With r2SCAN+U, we obtain for DyMnO3 (Pnma) a VBM offset between the two spin channels of 1.71 eV and a CBM offset between the two spin channels of 1.90 eV. With r2SCAN+U+rVV10, we obtain for CsCdMnCl6 (C2, No. 5) a VBM offset between the two spin channels of 0.47 eV and a CBM offset between the two spin channels of 2.50 eV. With r2SCAN+U, we obtain for TlCeCu2F8 (I422, No. 97) a VBM offset between the two spin channels of 1.86 eV and a CBM offset between the two spin channels of 2.39 eV. Calculations on C12H16N2NiO8 (P-1) with r2SCAN+rVV10 yield a VBM offset between the two spin channels of 0.42 eV and a CBM offset between the two spin channels of 0.02 eV. With r2SCAN+U+rVV10, we obtain for GdMnCl6 (C2, No. 5) a VBM offset between the two spin channels of 0.81 eV and a CBM offset between the two spin channels of 2.68 eV. With r2SCAN+rVV10, we obtain for KEuPS4 (Pnma, No. 62) a VBM offset between the two spin channels of 2.43 eV and a CBM offset between the two spin channels of 0.05 eV. Calculations on CoMnCr4S8 (F-43m, No. 216) with DFT (r2SCAN) yield a VBM offset between the two spin channels of 0.38 eV and a CBM offset between the two spin channels of 0.44 eV. With r2SCAN+U, we obtain for Eu2CuGe4O12 (P-1, No. 2) a VBM offset between the two spin channels of 0.45 eV and a CBM offset between the two spin channels of 1.88 eV. Calculations on CaTiF5 (C2/c, No. 15) with r2SCAN+U yield a VBM offset between the two spin channels of 4.16 eV and a CBM offset between the two spin channels of 0.67 eV. With DFT (r2SCAN), we obtain for EuAgMo2O8 (I-4, No. 82) a VBM offset between the two spin channels of 0.06 eV and a CBM offset between the two spin channels of 2.62 eV. Calculations on FrMnF4·2H2O (C2/c, No. 15) with r2SCAN+U yield a VBM offset between the two spin channels of 1.58 eV and a CBM offset between the two spin channels of 1.97 eV. With r2SCAN+U, we obtain for Li4CrO4 (Cmcm, No. 63) a VBM offset between the two spin channels of 2.14 eV and a CBM offset between the two spin channels of 1.00 eV.